Relaxed structures from a DFT study of Cr on Al's site in InAl3P4 (P-43m)

They can include metastable forms and reference structures, such as a clean host or a free molecule. Learned potentials proposed many of the starting structures, and made any amorphous part.

A periodic cell (Al17CrIn6P24, charge +3), relaxed in r2SCAN:
48
Lattice="-5.5794 -5.5794 5.5794 -5.5794 5.5794 5.5794 -5.5794 0 -11.1589" pbc="T T T"
P -6.95 1.569 -7.129
P -9.721 4.138 -7.014
Al -8.342 -2.73 -5.613
In -11.12 0.002 -5.591
In -5.498 -0.01 -5.571
Al -8.396 2.851 -5.548
P -7.025 -1.439 -4.145
P -9.697 1.452 -4.131
P -12.621 4.107 -4.115
P -9.8 -4.004 -4.02
P -12.558 -1.534 -4.02
Cr -11.165 -2.773 -2.786
Al -8.337 0.026 -2.833
Al -2.789 -0.017 -2.791
Al -11.16 2.787 -2.791
Al -5.588 2.787 -2.763
Al -13.987 0.025 -2.745
P -9.765 -1.536 -1.554
P -7.024 -4.107 -1.477
P -4.114 -1.463 -1.463
P -9.698 4.104 -1.465
P -7.04 1.438 -1.449
P -12.625 1.455 -1.448
Al -8.338 -2.829 0.017
In -11.197 0.006 0.01
In -5.571 -0.017 -0.01
In -0.083 -0.01 -0.015
Al -8.353 2.775 0.01
P -7.038 -1.455 1.439
P -9.679 1.421 1.437
P -9.704 -4.098 1.467
P -12.621 -1.445 1.471
P -4.135 1.469 1.477
P -7.041 4.12 1.461
Al -2.808 -0.02 2.734
Al -5.576 -2.791 2.761
Al -13.931 -0.017 2.847
Al -8.37 -0.033 2.791
Al -11.127 2.783 2.764
Al -5.613 2.781 2.813
P -7.038 -4.096 4.113
P -9.702 -1.459 4.137
P -4.121 -1.451 4.112
P -7.06 1.419 4.146
Al -8.403 -2.83 5.561
In -11.168 -0.016 5.58
Al -8.388 2.772 5.572
P -9.705 1.437 7.031

A periodic cell (Al17CrIn6P24, charge +3, atomic moments summing to 1.8 μB), relaxed in r2SCAN with forces of up to 0.16 eV/Å left:
48
Lattice="-5.5794 -5.5794 5.5794 -5.5794 5.5794 5.5794 -5.5794 0 -11.1589" pbc="T T T"
P -7.028 1.537 -7.107
Al -8.356 -2.755 -5.602
In -11.135 -0.021 -5.576
In -5.524 0.007 -5.59
Al -8.387 2.824 -5.558
P -7.024 -1.43 -4.144
P -9.706 1.463 -4.125
P -12.614 4.12 -4.119
P -9.716 -4.038 -4.043
P -12.6 -1.519 -4.044
Cr -11.162 -2.785 -2.786
Al -13.967 0.009 -2.757
Al -8.356 0.009 -2.823
Al -2.788 -0.009 -2.79
Al -11.162 2.797 -2.79
Al -5.579 2.789 -2.769
P -7.026 -4.111 -1.463
P -9.723 -1.516 -1.532
P -4.104 -1.463 -1.458
P -12.62 1.466 -1.454
P -7.049 1.452 -1.459
P -9.704 4.115 -1.461
P -15.299 -1.433 -1.436
Al -8.357 -2.811 0.001
In -11.186 -0.019 -0.009
In -5.58 -0.02 -0.021
In -0.051 0.005 0.003
Al -8.374 2.781 -0.002
P -7.042 -1.454 1.439
P -9.688 1.429 1.44
P -9.704 -4.103 1.463
P -12.619 -1.446 1.465
P -4.135 1.465 1.467
P -7.051 4.118 1.458
Al -5.585 -2.79 2.766
Al -13.94 -0.019 2.831
Al -8.374 -0.035 2.79
Al -2.798 -0.021 2.752
Al -11.133 2.783 2.774
Al -5.607 2.781 2.806
P -7.035 -4.102 4.119
P -9.699 -1.461 4.14
P -4.124 -1.448 4.115
P -7.056 1.426 4.143
Al -8.383 -2.814 5.575
In -11.156 -0.021 5.592
Al -8.365 2.781 5.585
P -9.696 1.453 7.038

A periodic cell (Al17CrIn6P24, charge +1, atomic moments summing to 1.9 μB), relaxed in r2SCAN:
48
Lattice="-5.5794 -5.5794 5.5794 -5.5794 5.5794 5.5794 -5.5794 0 -11.1589" pbc="T T T"
P -7.024 1.496 -7.069
P -9.722 4.142 -7.014
Al -8.359 -2.755 -5.588
In -11.148 -0.009 -5.575
In -5.54 0.012 -5.598
Al -8.383 2.823 -5.569
P -9.724 -4.078 -4.083
P -12.605 -1.492 -4.077
P -7.018 -1.436 -4.146
P -9.705 1.459 -4.131
Cr -11.163 -2.785 -2.784
Al -13.966 0.013 -2.755
Al -8.353 0.015 -2.827
Al -2.791 -0.005 -2.79
Al -11.163 2.794 -2.79
Al -5.582 2.788 -2.78
P -7.011 -4.125 -1.457
P -9.712 -1.495 -1.503
P -4.119 -1.463 -1.462
P -7.043 1.447 -1.459
P -9.695 4.115 -1.464
P -12.619 1.46 -1.445
Al -8.351 -2.821 0.003
In -11.172 -0.009 -0.008
In -5.586 -0.015 -0.014
In -0.039 0.013 0.014
Al -8.363 2.784 0.002
P -7.042 -1.458 1.446
P -9.695 1.434 1.44
P -9.702 -4.116 1.459
P -1.467 -1.46 1.462
P -12.618 -1.447 1.461
P -4.152 1.452 1.457
P -7.037 4.12 1.461
Al -5.582 -2.793 2.779
Al -13.938 0.004 2.82
Al -8.371 -0.014 2.79
Al -2.805 0.003 2.761
Al -11.145 2.787 2.772
Al -5.596 2.787 2.808
P -7.039 -4.116 4.121
P -9.696 -1.463 4.132
P -4.125 -1.451 4.119
P -7.046 1.434 4.14
Al -8.389 -2.822 5.58
In -11.152 -0.014 5.586
Al -8.377 2.781 5.58
P -9.7 1.444 7.039

A periodic cell (Al17CrIn6P24, charge -1, atomic moments summing to 3.2 μB), relaxed in r2SCAN:
48
Lattice="-5.5794 -5.5794 5.5794 -5.5794 5.5794 5.5794 -5.5794 0 -11.1589" pbc="T T T"
P -7.034 -1.422 -9.688
Al -8.379 0.042 -8.346
P -9.68 -1.458 -7.026
P -7.101 1.506 -6.997
In -11.137 -5.531 -5.552
Al -8.315 -2.814 -5.61
In -5.601 0.049 -5.612
Al -8.426 2.765 -5.547
P -9.643 -4.073 -4.161
P -7.007 -1.453 -4.142
P -9.735 1.417 -4.093
Cr -11.164 -2.786 -2.791
Al -8.369 -0.042 -2.775
Al -2.792 -0.003 -2.789
Al -11.162 2.789 -2.789
Al -5.602 2.79 -2.817
P -12.586 1.418 -1.483
P -7.043 1.455 -1.465
P -9.704 4.154 -1.474
P -7.015 -4.119 -1.441
P -9.633 -1.509 -1.416
P -4.12 -1.459 -1.449
Al -8.329 -2.782 0.039
In -11.13 -0.058 -0.029
In -5.595 -0.004 -0.003
Al -8.381 2.803 -0.019
P -12.638 -1.456 1.445
P -9.704 1.455 1.439
P -4.15 1.459 1.442
P -7.04 4.124 1.45
P -9.697 -4.126 1.459
P -7.01 -1.451 1.496
Al -5.561 -2.789 2.817
Al -13.941 0.042 2.765
Al -8.37 0.015 2.79
Al -11.151 2.789 2.783
Al -5.593 2.788 2.798
P -7.045 -4.125 4.122
P -9.729 -1.453 4.083
P -7.038 1.453 4.145
P -4.154 4.122 4.14
Al -8.413 -2.783 5.542
In -5.606 -0.059 5.606
In -11.146 -0.005 5.577
Al -8.361 2.802 5.603
P -7.109 -1.504 6.993
P -9.702 1.453 7.046
Al -8.372 -0.04 8.356

A periodic cell (Al17CrIn6P24, charge -3), relaxed in r2SCAN with forces of up to 0.14 eV/Å left:
48
Lattice="-5.5794 -5.5794 5.5794 -5.5794 5.5794 5.5794 -5.5794 0 -11.1589" pbc="T T T"
P -7.037 -1.44 -9.675
Al -8.376 0.017 -8.31
P -7.039 1.507 -7.071
P -9.687 -1.475 -6.99
In -5.617 0.024 -5.62
Al -8.386 2.751 -5.605
In -11.1 -5.544 -5.512
Al -8.349 -2.829 -5.534
In -11.201 -0.082 -5.494
P -7.006 -1.462 -4.11
P -9.701 1.428 -4.107
P -9.701 -4.052 -4.05
P -12.57 -1.571 -4.007
Cr -11.159 -2.851 -2.758
Al -13.916 -0.052 -2.798
Al -8.382 -0.047 -2.764
Al -2.782 0.019 -2.783
Al -11.158 2.764 -2.779
P -7.003 -4.131 -1.451
P -9.714 -1.559 -1.545
P -7.035 1.46 -1.457
P -9.689 4.137 -1.465
P -4.107 -1.456 -1.445
P -12.606 1.423 -1.446
In -11.097 -0.082 -0.062
Al -8.36 -2.771 -0.032
In -5.581 0.006 0.005
Al -8.373 2.803 -0.005
P -9.691 -4.124 1.439
P -12.618 -1.469 1.428
P -7.025 -1.461 1.472
P -4.14 1.447 1.473
P -9.7 1.452 1.452
P -7.031 4.132 1.46
Al -13.932 0.019 2.75
Al -11.154 -2.786 2.777
Al -5.567 -2.799 2.826
Al -8.356 0.019 2.796
Al -11.137 2.787 2.791
Al -5.584 2.783 2.807
P -9.684 -1.462 4.123
P -7.015 1.448 4.144
P -4.144 4.115 4.133
P -7.037 -4.128 4.159
Al -8.351 -2.774 5.638
In -11.134 0.004 5.582
Al -8.343 2.794 5.602
P -9.685 1.456 7.053

A periodic cell (Al17CrIn6P24, charge -3, atomic moments summing to 3.4 μB), relaxed in r2SCAN:
48
Lattice="-5.5794 -5.5794 5.5794 -5.5794 5.5794 5.5794 -5.5794 0 -11.1589" pbc="T T T"
P -7.042 -1.438 -9.69
Al -8.396 0.001 -8.324
P -9.717 -1.486 -7.004
P -7.096 1.432 -7.027
Al -8.359 -2.846 -5.559
In -5.613 0.026 -5.618
Al -8.383 2.733 -5.598
In -11.12 -5.549 -5.545
In -11.195 -0.033 -5.54
P -9.65 -4.142 -4.125
P -7.023 -1.458 -4.122
P -9.719 1.446 -4.108
Cr -11.166 -2.791 -2.784
Al -5.586 -2.785 -2.794
Al -8.356 0.002 -2.763
Al -2.793 -0.006 -2.789
Al -11.164 2.772 -2.79
P -7.023 -4.132 -1.451
P -4.125 -1.455 -1.454
P -9.63 -1.442 -1.451
P -12.605 1.444 -1.466
P -7.012 1.484 -1.459
P -9.698 4.137 -1.475
Al -8.362 -2.752 -0.011
In -11.116 -0.038 -0.045
In -5.593 -0.014 0.002
Al -8.378 2.812 -0.015
P -9.69 -4.132 1.438
P -12.602 -1.481 1.42
P -7.028 -1.45 1.487
P -4.14 1.448 1.453
P -9.703 1.468 1.452
P -7.04 4.127 1.456
Al -13.924 0 2.743
Al -11.151 -2.779 2.754
Al -5.593 -2.785 2.827
Al -8.372 0.012 2.79
Al -5.579 2.792 2.796
P -7.053 -4.132 4.144
P -9.715 -1.452 4.094
P -7.039 1.467 4.13
P -4.135 4.118 4.12
Al -8.378 -2.755 5.592
In -11.15 -0.016 5.575
Al -8.362 2.808 5.597
P -7.106 -1.438 7.023
P -9.731 1.482 7.038
Al -8.382 0.004 8.341

A periodic cell (Al17CrIn6P24, charge -2, atomic moments summing to 3.6 μB), relaxed in r2SCAN:
48
Lattice="-5.5794 -5.5794 5.5794 -5.5794 5.5794 5.5794 -5.5794 0 -11.1589" pbc="T T T"
Al -8.385 -0.004 -8.319
P -9.717 -1.484 -7.009
P -7.09 1.431 -7.023
Al -8.363 -2.836 -5.561
In -5.623 0.015 -5.613
Al -8.379 2.742 -5.598
In -11.19 -0.034 -5.541
P -9.652 -4.145 -4.133
P -7.029 -1.463 -4.115
P -9.717 1.448 -4.109
Cr -11.161 -2.796 -2.785
Al -5.59 -2.79 -2.785
Al -8.37 -0.005 -2.764
Al -2.791 0.009 -2.789
Al -11.164 2.782 -2.791
P -7.035 -4.132 -1.452
P -4.127 -1.45 -1.452
P -12.603 1.447 -1.467
P -7.019 1.482 -1.462
P -9.699 4.133 -1.467
P -9.642 -1.44 -1.443
Al -8.369 -2.756 -0.008
In -16.694 0.017 0.031
In -11.126 -0.037 -0.04
In -5.593 0.006 0.003
Al -8.376 2.803 -0.009
P -9.696 -4.135 1.437
P -12.605 -1.483 1.428
P -7.03 -1.448 1.482
P -1.464 -1.441 1.463
P -4.129 1.446 1.452
P -9.711 1.472 1.454
P -7.032 4.132 1.453
Al -13.938 -0.004 2.74
Al -11.148 -2.786 2.758
Al -5.595 -2.788 2.822
Al -8.371 0.027 2.789
Al -5.574 2.788 2.787
P -7.046 -4.134 4.145
P -9.709 -1.45 4.097
P -7.032 1.47 4.126
P -4.132 4.115 4.113
Al -8.372 -2.756 5.591
In -11.149 0.005 5.57
Al -8.366 2.8 5.591
P -7.093 -1.44 7.021
P -9.726 1.477 7.042
Al -8.368 -0.006 8.343

A periodic cell (Al17CrIn6P24, atomic moments summing to 2.6 μB), relaxed in r2SCAN:
48
Lattice="-5.5794 -5.5794 5.5794 -5.5794 5.5794 5.5794 -5.5794 0 -11.1589" pbc="T T T"
P -7.054 -1.439 -9.682
P -7.114 1.497 -7.06
P -9.715 -1.47 -7.009
Al -8.319 -2.782 -5.588
In -5.565 0.054 -5.646
Al -8.422 2.797 -5.569
In -11.172 -5.523 -5.515
In -11.184 -0.053 -5.525
P -6.987 -1.425 -4.162
P -9.628 -4.08 -4.093
P -9.721 1.441 -4.112
Cr -11.163 -2.814 -2.79
Al -8.331 0.006 -2.817
Al -2.79 0.002 -2.789
Al -11.162 2.795 -2.79
P -6.992 -4.127 -1.463
P -9.638 -1.5 -1.519
P -4.117 -1.46 -1.46
P -12.601 1.442 -1.465
P -7.028 1.465 -1.469
P -9.686 4.136 -1.48
In -11.132 -0.053 -0.06
Al -8.328 -2.8 -0.012
In -5.594 -0.011 -0.014
Al -8.368 2.794 -0.012
P -9.685 -4.118 1.436
P -12.604 -1.468 1.427
P -9.696 1.43 1.423
P -7.033 -1.456 1.461
P -4.173 1.449 1.465
P -7.041 4.122 1.46
Al -11.149 -2.792 2.769
Al -5.594 -2.792 2.81
Al -13.897 -0.001 2.781
Al -8.371 -0.003 2.79
Al -2.842 0 2.799
Al -11.135 2.79 2.76
Al -5.607 2.789 2.821
P -7.057 -4.116 4.147
P -9.707 -1.46 4.117
P -7.045 1.429 4.159
P -4.175 4.153 4.162
Al -8.415 -2.801 5.595
In -11.146 -0.011 5.587
Al -8.373 2.793 5.594
P -9.717 1.464 7.049
P -7.104 -1.494 7.094
Al -8.412 0.007 8.396

A periodic cell (Al17CrIn6P24, charge +2, atomic moments summing to 1.3 μB), relaxed in r2SCAN with forces of up to 0.17 eV/Å left:
48
Lattice="-5.5794 -5.5794 5.5794 -5.5794 5.5794 5.5794 -5.5794 0 -11.1589" pbc="T T T"
P -7.021 1.531 -7.103
Al -8.351 -2.747 -5.608
In -11.134 -0.018 -5.57
In -5.518 0.002 -5.593
Al -8.383 2.83 -5.558
P -7.019 -1.432 -4.152
P -9.719 -4.04 -4.054
P -12.605 -1.517 -4.053
P -9.701 1.456 -4.133
P -12.617 4.11 -4.119
Cr -11.16 -2.787 -2.789
Al -13.972 0.018 -2.758
Al -8.344 0.019 -2.828
Al -2.784 -0.015 -2.794
Al -11.158 2.785 -2.791
Al -5.578 2.787 -2.78
P -7.019 -4.12 -1.469
P -9.711 -1.517 -1.531
P -4.105 -1.471 -1.466
P -7.031 1.443 -1.46
P -12.617 1.456 -1.451
P -9.694 4.109 -1.468
P -15.297 -1.437 -1.435
Al -8.34 -2.818 0.002
In -11.177 -0.017 -0.019
In -5.577 -0.025 -0.02
In -0.052 -0.001 0.003
Al -8.359 2.773 -0.005
P -7.032 -1.461 1.441
P -9.681 1.421 1.435
P -9.697 -4.11 1.455
P -12.61 -1.448 1.458
P -4.132 1.456 1.467
P -7.042 4.111 1.457
Al -5.577 -2.793 2.772
Al -13.933 -0.014 2.821
Al -8.368 -0.037 2.788
Al -2.798 -0.018 2.755
Al -11.136 2.78 2.762
Al -5.601 2.778 2.81
P -7.036 -4.109 4.119
P -9.7 -1.466 4.131
P -4.125 -1.452 4.115
P -7.055 1.419 4.141
Al -8.392 -2.82 5.57
In -11.156 -0.022 5.584
Al -8.375 2.77 5.582
P -9.706 1.441 7.034

A periodic cell (Al35CrIn12P48, charge +1, atomic moments summing to 1.9 μB), relaxed in r2SCAN:
96
Lattice="5.5794 11.1589 5.5794 5.5794 5.5794 -11.1589 -5.5794 11.1589 -5.5794" pbc="T T T"
P 1.451 18.235 -15.249
Al 2.799 16.734 -13.919
P 4.119 12.607 -12.609
P 1.45 15.28 -12.611
P 4.116 23.77 -12.617
In 5.559 5.6 -11.155
In -0.006 11.17 -11.16
Al 2.793 13.95 -11.151
In 0.016 16.755 -11.159
Al 2.801 19.509 -11.151
P 4.16 9.663 -9.657
P 1.464 12.609 -9.696
P -1.456 15.295 -9.717
P 4.128 15.29 -9.709
P 1.459 18.202 -9.695
P 4.125 20.865 -9.712
Cr 5.587 8.355 -8.358
Al -2.794 11.162 -8.368
Al 0.004 13.962 -8.368
Al 5.584 13.964 -8.37
Al 2.797 16.738 -8.367
Al 0.004 19.533 -8.36
Al 5.582 19.529 -8.368
Al 2.792 22.309 -8.37
Al 8.368 22.309 -8.366
Al 5.579 25.1 -8.369
Al 2.789 11.165 -8.342
P 4.127 7.071 -7.067
P 7.016 9.672 -7.071
P 1.445 9.712 -7.035
P -1.467 12.626 -7.036
P 4.124 12.631 -7.041
P 1.457 15.291 -7.033
P 7.037 15.29 -7.031
P 4.115 18.21 -7.038
P 1.456 20.867 -7.032
P 7.038 20.864 -7.02
P 4.114 23.781 -7.041
Al -2.792 8.375 -5.572
Al 2.779 8.404 -5.571
In -0.001 11.18 -5.574
In 5.564 11.168 -5.586
Al 8.367 13.948 -5.585
Al -2.777 13.989 -5.589
Al 2.791 13.96 -5.576
In 5.572 16.749 -5.59
In 0.011 16.76 -5.582
Al 2.786 19.536 -5.574
Al 8.364 19.509 -5.579
P 1.459 7.041 -4.134
P -1.458 9.717 -4.123
P 4.134 9.706 -4.123
P 1.467 12.62 -4.123
P 7.044 12.606 -4.131
P -1.439 15.289 -4.125
P 4.13 15.292 -4.128
P 9.708 15.281 -4.127
P 1.462 18.204 -4.111
P 7.027 18.203 -4.119
P 4.123 20.873 -4.124
Al 0.002 2.797 -2.801
Al 2.793 5.59 -2.796
Al 0.004 8.377 -2.786
Al 2.794 11.162 -2.788
Al 5.58 13.95 -2.8
Al 0.017 13.954 -2.789
Al -2.779 16.744 -2.817
Al 2.791 16.737 -2.788
Al 8.358 16.731 -2.818
Al -0.003 19.535 -2.786
Al 5.566 19.536 -2.788
P 1.451 4.133 -1.46
P 4.119 7.043 -1.461
P 1.46 9.709 -1.455
P -1.448 12.625 -1.46
P 4.126 12.623 -1.462
P 1.459 15.288 -1.451
P 7.037 15.292 -1.461
P 4.114 18.205 -1.458
P 1.45 20.878 -1.437
In 0.021 5.59 0.006
Al 2.797 8.379 -0.001
In 0.012 11.167 0.004
In 5.58 11.167 -0.001
Al 2.795 13.952 -0.002
Al 8.365 13.952 -0.004
In 0.006 16.746 0
In 5.571 16.746 -0.008
P 1.462 7.047 1.461
P 4.127 9.711 1.457
P 1.464 12.625 1.459
P 7.039 12.621 1.458
P 4.126 15.289 1.452
P 1.464 18.198 1.463
Al 2.787 11.159 2.787
P 4.121 12.628 4.114

A periodic cell (Al35CrIn12P48, charge -1, atomic moments summing to 3.1 μB), relaxed in r2SCAN:
96
Lattice="5.5794 11.1589 5.5794 5.5794 5.5794 -11.1589 -5.5794 11.1589 -5.5794" pbc="T T T"
Al 2.785 11.166 -13.947
Al 0 13.982 -13.947
Al 2.795 22.276 -13.926
P 4.109 12.624 -12.61
P 1.449 15.321 -12.613
In 0.005 11.179 -11.166
Al 2.778 13.963 -11.168
In -0.037 16.799 -11.187
In 5.542 11.124 -11.14
Al 2.824 19.534 -11.126
In 5.577 22.334 -11.15
P 4.072 9.658 -9.738
P 1.468 12.623 -9.705
P 7.037 12.582 -9.695
P -1.451 15.295 -9.71
P 4.133 15.273 -9.705
P 1.467 18.189 -9.695
P 7.042 18.189 -9.693
P 4.147 20.87 -9.681
P 7.037 23.793 -9.695
Cr 5.592 8.363 -8.36
Al 2.791 11.118 -8.398
Al -2.784 11.159 -8.376
Al 5.584 13.924 -8.369
Al 0.009 13.954 -8.395
Al 2.792 16.724 -8.372
Al 0.005 19.524 -8.371
Al 5.581 19.528 -8.368
Al 2.794 22.323 -8.367
Al 2.785 5.611 -8.341
P -1.435 12.623 -7.075
P 7.013 20.869 -7.056
P 4.046 7.085 -7
P 1.442 9.702 -7.029
P 7.109 9.652 -6.998
P 4.124 12.585 -7.048
P 1.465 15.268 -7.038
P 7.033 15.274 -7.032
P 4.119 18.191 -7.043
P 9.691 18.197 -7.042
P 1.456 20.867 -7.033
P 4.119 23.796 -7.041
Al 2.788 2.802 -5.576
In 0.001 5.595 -5.574
Al -2.791 8.382 -5.578
In 5.616 11.114 -5.61
In -0.009 11.168 -5.588
Al -2.754 13.945 -5.61
Al 2.799 13.922 -5.587
Al 8.383 13.96 -5.566
In 0.015 16.738 -5.582
In 5.576 16.736 -5.578
Al 2.794 19.527 -5.584
Al 8.341 19.544 -5.602
Al 2.754 8.362 -5.548
P -4.042 12.666 -4.155
P 1.435 7.036 -4.085
P -1.45 9.708 -4.123
P 4.13 9.701 -4.123
P 1.463 12.605 -4.118
P 7.037 12.615 -4.126
P -1.43 15.28 -4.133
P 4.122 15.27 -4.128
P 9.708 15.323 -4.121
P 1.465 18.199 -4.119
P 7.025 18.196 -4.131
P 4.128 20.868 -4.139
Al -0.004 2.792 -2.786
Al 2.783 5.569 -2.787
Al -0.017 8.367 -2.776
Al 2.792 11.14 -2.786
Al -2.789 11.189 -2.812
Al 0.009 13.944 -2.786
Al 5.582 13.942 -2.789
Al 2.792 16.731 -2.789
Al 0.009 19.533 -2.778
Al 5.578 19.53 -2.795
P 1.452 4.124 -1.453
P 4.125 7.029 -1.461
P 4.112 12.615 -1.46
P 7.022 15.284 -1.452
P -1.458 18.203 -1.461
P 4.115 18.201 -1.461
P 1.455 20.88 -1.451
P 1.456 9.687 -1.444
P -1.444 12.617 -1.449
P 1.454 15.288 -1.445
In 0.031 0.066 0.029
Al 2.787 8.343 0.01
In 0.007 11.158 0.001
In 5.575 11.163 0.001
Al 2.789 13.948 0.007
P 4.128 9.691 1.453
P 7.034 12.618 1.457
P 4.121 15.29 1.455
Al 2.796 11.145 2.794

A periodic cell (Al35CrIn12P48, charge -2, atomic moments summing to 3.6 μB), relaxed in r2SCAN:
96
Lattice="5.5794 11.1589 5.5794 5.5794 5.5794 -11.1589 -5.5794 11.1589 -5.5794" pbc="T T T"
Al 2.79 11.153 -13.945
Al 0 13.965 -13.947
Al 2.794 22.301 -13.916
P 4.115 12.617 -12.618
P 1.453 15.297 -12.614
In 0.013 11.166 -11.163
Al 2.779 13.951 -11.172
In -0.048 16.773 -11.2
Al 2.785 19.559 -11.172
In 5.567 22.327 -11.158
Al 2.798 8.399 -11.14
In 5.533 11.12 -11.124
Al -2.79 13.946 -11.149
P 4.076 9.702 -9.706
P 1.454 12.631 -9.705
P -1.458 15.278 -9.696
P 4.13 15.276 -9.711
P 1.456 18.189 -9.72
P 7.038 18.182 -9.69
P 4.136 20.861 -9.691
P 7.035 23.772 -9.697
Cr 5.586 8.35 -8.359
Al 0.014 8.359 -8.372
Al -2.776 11.15 -8.372
Al 2.791 11.136 -8.406
Al -0.003 13.945 -8.39
Al 5.581 13.928 -8.373
Al 2.779 16.73 -8.388
Al 5.581 19.534 -8.368
Al 2.788 22.317 -8.372
Al 2.782 5.569 -8.327
P -1.437 12.615 -7.063
P 4.12 18.183 -7.052
P 4.048 7.017 -7.027
P 1.453 9.698 -7.033
P 7.095 9.712 -7.026
P 4.119 12.599 -7.045
P 1.455 15.273 -7.044
P 7.031 15.273 -7.033
P 9.698 18.186 -7.021
P 1.449 20.857 -7.036
P 7.026 20.856 -7.046
P 4.12 23.776 -7.039
In 0.009 5.587 -5.568
Al 2.784 8.325 -5.587
Al -2.788 8.365 -5.579
In 5.62 11.123 -5.619
In -0.006 11.151 -5.591
Al -2.785 13.905 -5.572
Al 2.793 13.929 -5.593
Al 8.38 13.953 -5.565
In -0.002 16.729 -5.584
In 5.582 16.741 -5.574
Al 2.797 19.521 -5.589
In -5.534 11.192 -5.542
P 1.45 7.026 -4.088
P -1.432 9.676 -4.129
P 4.126 9.696 -4.144
P -4.053 12.596 -4.135
P 1.46 12.606 -4.123
P 7.031 12.62 -4.116
P -1.449 15.279 -4.13
P 4.118 15.269 -4.128
P 9.706 15.298 -4.123
P 1.464 18.19 -4.131
P 7.041 18.182 -4.123
P 4.134 20.854 -4.135
Al -0.001 2.78 -2.767
Al 2.777 5.553 -2.778
Al -0.008 8.346 -2.783
Al 5.579 8.361 -2.811
Al 2.791 11.131 -2.802
Al -2.787 11.153 -2.83
Al -0.008 13.938 -2.793
Al 5.572 13.933 -2.785
Al 2.79 16.727 -2.79
Al 0.022 19.532 -2.787
P 4.122 7.031 -1.466
P 1.452 9.689 -1.454
P -1.462 12.611 -1.462
P 4.1 12.608 -1.463
P 1.45 15.278 -1.452
P -1.444 18.221 -1.465
P 4.12 18.189 -1.462
P 1.468 20.858 -1.465
P 1.452 4.113 -1.434
P 7.004 15.253 -1.442
Al 2.784 8.35 0.004
In -0.004 11.164 -0.011
In 5.576 11.164 -0.004
Al 2.783 13.942 0.009
P 1.46 7.017 1.456
P 4.131 9.692 1.45
P 7.034 12.607 1.462
P 4.128 15.274 1.457
Al 2.803 11.148 2.803

A periodic cell (Al35CrIn12P48, atomic moments summing to 2.6 μB), relaxed in r2SCAN:
96
Lattice="5.5794 11.1589 5.5794 5.5794 5.5794 -11.1589 -5.5794 11.1589 -5.5794" pbc="T T T"
Al -0.004 13.957 -13.944
P 4.122 12.596 -12.596
P 1.45 15.293 -12.608
In -0.011 11.176 -11.162
Al 2.786 13.949 -11.158
In -0.024 16.79 -11.201
In 5.594 5.636 -11.107
In 5.571 11.123 -11.115
Al 2.838 19.518 -11.144
P 4.051 9.666 -9.686
P 1.444 12.63 -9.702
P -1.459 15.305 -9.724
P 4.138 15.28 -9.715
P 1.461 18.195 -9.716
P 4.144 20.868 -9.694
P 7.041 23.782 -9.686
Cr 5.591 8.412 -8.37
Al -2.794 11.165 -8.365
Al 2.756 11.158 -8.372
Al 5.586 13.939 -8.375
Al -0.006 13.97 -8.382
Al 2.792 16.73 -8.386
Al 8.377 16.731 -8.358
Al 0.005 19.529 -8.382
Al 5.581 19.525 -8.368
Al 2.788 22.312 -8.375
Al 8.365 22.309 -8.36
P 4.074 7.077 -7.096
P 4.121 12.603 -7.055
P 4.106 18.2 -7.051
P 1.426 9.711 -7.034
P 7.121 9.666 -7.048
P -1.46 12.632 -7.045
P 1.462 15.285 -7.043
P 7.031 15.279 -7.033
P 9.698 18.201 -7.023
P 1.452 20.864 -7.037
P 7.013 20.866 -7.036
P 4.105 23.786 -7.043
Al -2.792 8.374 -5.567
Al 2.767 8.376 -5.59
In 5.594 11.12 -5.633
In -0.013 11.173 -5.573
Al 2.795 13.938 -5.592
Al 8.371 13.95 -5.579
Al -2.765 13.963 -5.569
In 5.558 16.737 -5.596
In 0.023 16.758 -5.587
Al 2.789 19.535 -5.581
Al 8.325 19.521 -5.586
P 1.458 7.028 -4.123
P -1.443 9.692 -4.114
P 4.132 9.695 -4.148
P -4.06 12.649 -4.063
P 1.47 12.611 -4.126
P 7.031 12.596 -4.144
P -1.417 15.292 -4.13
P 4.118 15.275 -4.135
P 9.703 15.294 -4.124
P 1.469 18.208 -4.112
P 7.003 18.188 -4.13
P 4.118 20.874 -4.127
Al -0.002 2.792 -2.779
Al 2.786 5.575 -2.787
Al 0.008 8.35 -2.778
Al -2.756 11.148 -2.77
Al 2.796 11.14 -2.801
Al 0.024 13.948 -2.79
Al 5.57 13.933 -2.805
Al -2.747 16.736 -2.791
Al 2.792 16.731 -2.79
Al 8.336 16.732 -2.802
Al 0.015 19.548 -2.775
Al 5.561 19.529 -2.791
P 4.128 7.037 -1.468
P 1.469 9.687 -1.454
P -1.424 12.612 -1.452
P 4.112 12.611 -1.467
P 7.015 15.272 -1.463
P -1.442 18.211 -1.454
P 4.107 18.2 -1.456
P 1.454 4.122 -1.439
P 1.461 15.287 -1.447
P 1.455 20.893 -1.424
Al 2.801 8.357 0.004
In 0.03 11.155 0.004
In 5.577 11.165 -0.003
Al 2.794 13.946 0.003
Al 8.358 13.955 0
In 5.569 16.741 -0.002
In 0.009 16.751 0.006
P 1.471 7.02 1.464
P 4.132 9.703 1.459
P 1.472 12.616 1.47
P 7.03 12.619 1.462
P 4.123 15.282 1.46
